Simulation summary

crystal; symmetry; method; rms displacement of Te along the a axis at 298 K [angstrom]; rms displacement of Te along the b axis at 298 K [angstrom]; root mean square atomic displacement (Te, ∥ c, 298 K) [angstrom]
Ba3OTe2; #62; r2SCAN+rVV10; 0.122; 0.111; 0.116